Calculated properties

When a sulfur dopant on a nitrogen site paired with an iron dopant on a gallium site in hexagonal GaN (charge 0, spin 2, about Cs symmetry, nucleus: Ga with 4 N at 1.91 to 1.97 Å, 3.23 Å from the atom with the most spin, mean of 2 alike) is calculated with PBEsol on HSE06 geometries (remark: the isotropic part lacks core polarization), the ⁶⁹Ga isotropic hyperfine coupling is 15.3 MHz and the anisotropic part (A∥ − a_iso)/2 of the ⁶⁹Ga hyperfine interaction is 0.99 MHz.

When a molybdenum dopant on a gallium site in β-Ga2O3 [No. 12] (charge 0, spin 3/2, on the Ga site with 6 O at a mean 2.00 Å, about Cs symmetry, nucleus: Ga with 4 O at 1.82 to 1.86 Å, 3.37 Å from the atom with the most spin, mean of 2 alike) is calculated with PBEsol on HSE06 geometries (remark: the isotropic part lacks core polarization), the ⁶⁹Ga isotropic hyperfine coupling is 32.0 MHz and the anisotropic part (A∥ − a_iso)/2 of the ⁶⁹Ga hyperfine interaction is 0.95 MHz.